DFT results

Task: estimate the r²SCAN result for the (001) facet of Mg₂B₂₄C (space group P4̄n2) (terminated by Mg over 2 B and, on the other side, terminated by 2 B over 10 B).
Answer: average surface formation energy 3.22 J m-2 and mean direction-averaged surface stress (tensile positive) 1.6 N/m

Q: What does r²SCAN give for the (001) facet of Nd₅Ga₃ (space group I4/mcm) (terminated by Ga over 2 Nd and, on the other side, terminated by 2 Nd over NdGa₂)?
A: The average surface formation energy is 0.92 J m-2 and the mean direction-averaged surface stress (tensile positive) is 0.0 N/m.

Task: estimate the r²SCAN result for the (100) facet of YZr₄N₄ (space group I4/m) (terminated by Y over ZrN and, on the other side, terminated by ZrN over ZrN and ZrN).
Answer: average surface formation energy 1.90 J m-2 and mean direction-averaged surface stress (tensile positive) 2.7 N/m

Task: estimate the r2SCAN+rVV10 result for the (100) facet of Na₂Ga₂GeSe₆ (space group Fdd2) (terminated by Se over Na and, on the other side, terminated by Se over Ge).
Answer: average surface formation energy 0.60 J m-2, energy of occupied surface states above the valence band maximum 0.86 eV and mean direction-averaged surface stress (tensile positive) 0.0 N/m

Q: What does r2SCAN+rVV10 give for the (110) facet of AgInSeS (space group I2₁2₁2₁) (terminated by AgInSe₂ over S and, on the other side, terminated by S over AgIn)?
A: The average surface formation energy is 0.51 J m-2 and the mean direction-averaged surface stress (tensile positive) is 0.5 N/m.

Task: estimate the r2SCAN+rVV10 result for the (170) facet of BaSrZn₃ (space group Cmcm) (terminated by Zn (out of SrZn) over Ba (out of BaZn), Zn, Zn (out of BaZn), Zn (out of SrZn), Sr (out of SrZn) and BaZn and, on the other side, terminated by Zn (out of SrZn) over Sr (out of SrZn), Ba (out of BaZn), Zn, Zn (out of BaZn), SrZn, Sr (out of SrZn) and BaZn).
Answer: average surface formation energy 0.67 J m-2 and mean direction-averaged surface stress (tensile positive) 0.3 N/m

Task: estimate the r²SCAN result for the (111) surface of HfZr3Ga2 (space group Fmm2) (ending in Hf over Ga and, on the other side, ending in Zr over Ga, Zr and Zr).
Answer: average surface formation energy 1.85 J m-2 and mean direction-averaged surface stress (tensile positive) 1.9 N/m

Task: estimate the r²SCAN result for the (0001) facet of FeCoAs (space group P6̄2m) (terminated by Co₃As₂ over Fe₃As and, on the other side, terminated by Fe₃As over Co₃As₂).
Answer: average surface formation energy 1.50 J m-2 and mean direction-averaged surface stress (tensile positive) 0.8 N/m

Q: What does r²SCAN give for the (001) facet of YSc₂AlC (space group P4/mmm) (terminated by YAl over Sc₂C and, on the other side, terminated by Sc₂C over YAl)?
A: The average surface formation energy is 1.33 J m-2 and the mean direction-averaged surface stress (tensile positive) is 0.9 N/m.

Task: estimate the r²SCAN result for the (201̄) facet of Cr₄As₃ (space group Cm) (terminated by half a plane of Cr over As and, on the other side, terminated by half a plane of Cr over CrAs).
Answer: average surface formation energy 0.90 J m-2 and mean direction-averaged surface stress (tensile positive) 0.6 N/m

Q: What does r²SCAN give for the (010) facet of Nb₂Cr₄Si₅ (space group Ibam) (terminated by Si over CrSi and, on the other side, terminated by CrSi over Nb)?
A: The average surface formation energy is 1.99 J m-2 and the mean direction-averaged surface stress (tensile positive) is 2.6 N/m.

Q: What does r²SCAN give for the (011) facet of YCo₃P₂ (space group Pmmn) (terminated by P over Co and Co₃P and, on the other side, terminated by Y₂Co over P)?
A: The average surface formation energy is 1.90 J m-2 and the mean direction-averaged surface stress (tensile positive) is 0.3 N/m.